Simulation summary

According to DFT-PBEsol, the point defect V(S)⁰ in Cd1 S1 Se1 Zn1 (#160) (28-site supercell) has a mean outward displacement of first-shell atoms from the defect site of -0.304 angstrom and a greatest distance moved by any host atom of 0.587 angstrom.
At the DFT-PBEsol level, the point defect V(In)⁰ (next to 4 As) in As3 Ga1 In3 P1 (#25) (32-site supercell) shows a mean outward displacement of first-shell atoms from the defect site of -0.439 angstrom and a greatest distance moved by any host atom of 0.526 angstrom.
According to DFT-PBEsol, a neutral Cr-on-Cu antisite in CuCrO2 (C2/m) (32-atom cell) has a mean outward displacement of first-shell atoms from the defect site of 0.062 angstrom and a greatest distance moved by any host atom of 0.071 angstrom.
According to DFT-PBEsol, the point defect As(Ge)⁰ in As2 Be1 Ge1 (#156) (36-site supercell) has a mean outward displacement of first-shell atoms from the defect site of 0.058 angstrom and a greatest distance moved by any host atom of 0.062 angstrom.